* baddeleyite-type hafnium dioxide, missing hafnium atom paired with silicon on the hafnium site, at the lowest point of the migration energy curve: DFT (r2SCAN) (remark: a rival form or path lies close; not checked against measurements) algebraically smallest eigenvalue of P<sub>ij</sub>, the elastic dipole tensor, in the -4 charge state with E<sub>F</sub> at the valence-band edge (positive if the crystal expands) 5.0 eV, elastic dipole P<sub>mid</sub> (intermediate eigenvalue, positive for outward expansion of the crystal), charge -4, E<sub>F</sub> = VBM 7.9 eV, largest principal elastic dipole component, q = -4, Fermi level referenced to and set at the VBM (positive sign for lattice dilation) 23.7 eV
* β-trisilicon tetranitride, missing nitrogen atom paired with carbon on the silicon site, lowest-energy configuration for each charge state: hybrid DFT (HSE06) (remark: not checked against measurements) algebraically smallest eigenvalue of P<sub>ij</sub>, the elastic dipole tensor, in the +1 charge state with E<sub>F</sub> at the valence-band edge (positive if the crystal expands) -25.2 eV, elastic dipole P<sub>mid</sub> (intermediate eigenvalue, positive for outward expansion of the crystal), charge +1, E<sub>F</sub> = VBM -22.7 eV, largest principal elastic dipole component, q = +1, Fermi level referenced to and set at the VBM (positive sign for lattice dilation) -2.6 eV
* 4H-carborundum (P6<sub>3</sub>mc), chlorine on the carbon site, lowest-energy configuration for each charge state: DFT (r2SCAN) (remark: not checked against measurements) algebraically smallest eigenvalue of P<sub>ij</sub>, the elastic dipole tensor, in the +2 charge state with E<sub>F</sub> at the valence-band edge (positive if the crystal expands) 9.2 eV, elastic dipole P<sub>mid</sub> (intermediate eigenvalue, positive for outward expansion of the crystal), charge +2, E<sub>F</sub> = VBM 18.7 eV, largest principal elastic dipole component, q = +2, Fermi level referenced to and set at the VBM (positive sign for lattice dilation) 20.9 eV
* alpha-quartz silicon dioxide (P3<sub>2</sub>21), missing oxygen atom paired with fluorine on the oxygen site, lowest-energy configuration for each charge state: DD-r2SCAN (remark: the supercell may bias an open shell's anisotropy; not checked against measurements) lowest eigenvalue of the elastic dipole tensor in charge state 0 (positive for lattice expansion) -7.5 eV, second-largest principal component of the elastic dipole tensor for charge state 0 (positive if the defect expands the lattice) -0.1 eV, maximum eigenvalue of the elastic dipole tensor P<sub>ij</sub> for q = 0 (positive = expansive) 7.5 eV
* L12 Al3Sc (Pm-3m), Co on Sc's site: DFT (r2SCAN) (remark: not checked against measurements) algebraically smallest eigenvalue of P<sub>ij</sub>, the elastic dipole tensor (positive if the crystal expands) -6.0 eV, second-largest principal component of the elastic dipole tensor (positive if the defect expands the lattice) -6.0 eV, maximum eigenvalue of the elastic dipole tensor P<sub>ij</sub> (positive = expansive) -0.3 eV
* aluminium nitride (AlN), strontium on the aluminum site, lowest-energy configuration for each charge state: DFT (r2SCAN) (remark: not checked against measurements) algebraically smallest eigenvalue of P<sub>ij</sub>, the elastic dipole tensor, in the -1 charge state with E<sub>F</sub> at the valence-band edge (positive if the crystal expands) 13.8 eV, elastic dipole P<sub>mid</sub> (intermediate eigenvalue, positive for outward expansion of the crystal), charge -1, E<sub>F</sub> = VBM 27.2 eV, largest principal elastic dipole component, q = -1, Fermi level referenced to and set at the VBM (positive sign for lattice dilation) 27.2 eV
* InGaZnO4 (P2/m), vanadium (V, which isn't a vacancy) on Ga's site, with its cations ordered, in its lowest form at each charge: hybrid DFT (HSE06) (remark: the supercell may bias an open shell's anisotropy; not checked against measurements) algebraically smallest eigenvalue of P<sub>ij</sub>, the elastic dipole tensor, in the +1 charge state with E<sub>F</sub> at the valence-band edge (positive if the crystal expands) -1.3 eV, elastic dipole P<sub>mid</sub> (intermediate eigenvalue, positive for outward expansion of the crystal), charge +1, E<sub>F</sub> = VBM 0.7 eV, largest principal elastic dipole component, q = +1, Fermi level referenced to and set at the VBM (positive sign for lattice dilation) 5.7 eV
* baddeleyite (zirconium oxide), titanium on the zirconium site, lowest-energy configuration for each charge state: DFT (r2SCAN) (remark: the supercell may bias an open shell's anisotropy; not checked against measurements) algebraically smallest eigenvalue of P<sub>ij</sub>, the elastic dipole tensor, in the -2 charge state with E<sub>F</sub> at the valence-band edge (positive if the crystal expands) -2.1 eV, elastic dipole P<sub>mid</sub> (intermediate eigenvalue, positive for outward expansion of the crystal), charge -2, E<sub>F</sub> = VBM -1.1 eV, largest principal elastic dipole component, q = -2, Fermi level referenced to and set at the VBM (positive sign for lattice dilation) 7.6 eV
* rock-salt titanium monocarbide (Fm-3m), sulfur on the titanium site: RPBE (remark: not checked against measurements) algebraically smallest eigenvalue of P<sub>ij</sub>, the elastic dipole tensor (positive if the crystal expands) 2.7 eV, second-largest principal component of the elastic dipole tensor (positive if the defect expands the lattice) 2.7 eV, maximum eigenvalue of the elastic dipole tensor P<sub>ij</sub> (positive = expansive) 6.6 eV
* tetragonal moly disilicide, gallium on the molybdenum site: DFT (r2SCAN) (remark: not checked against measurements) algebraically smallest eigenvalue of P<sub>ij</sub>, the elastic dipole tensor (positive if the crystal expands) -2.6 eV, second-largest principal component of the elastic dipole tensor (positive if the defect expands the lattice) 10.5 eV, maximum eigenvalue of the elastic dipole tensor P<sub>ij</sub> (positive = expansive) 10.5 eV
* magnesia (MgO), missing magnesium atom paired with tin on the magnesium site, at the lowest point of the migration energy curve: hybrid DFT (HSE06) (remark: not checked against measurements) lowest eigenvalue of the elastic dipole tensor in charge state 0 (positive for lattice expansion) 5.7 eV, second-largest principal component of the elastic dipole tensor for charge state 0 (positive if the defect expands the lattice) 6.1 eV, maximum eigenvalue of the elastic dipole tensor P<sub>ij</sub> for q = 0 (positive = expansive) 7.8 eV
* monoclinic ordered Hf<sub>0.5</sub>Zr<sub>0.5</sub>O<sub>2</sub> (Pc), fluorine on the oxygen site paired with fluorine on the oxygen site, alloy with ordered site occupancies, energetically preferred defect structure taken separately for each charge: DFT (r2SCAN) (remark: the pair may not be bound; not checked against measurements) algebraically smallest eigenvalue of P<sub>ij</sub>, the elastic dipole tensor, in the +2 charge state with E<sub>F</sub> at the valence-band edge (positive if the crystal expands) -3.3 eV, elastic dipole P<sub>mid</sub> (intermediate eigenvalue, positive for outward expansion of the crystal), charge +2, E<sub>F</sub> = VBM 3.3 eV, largest principal elastic dipole component, q = +2, Fermi level referenced to and set at the VBM (positive sign for lattice dilation) 5.1 eV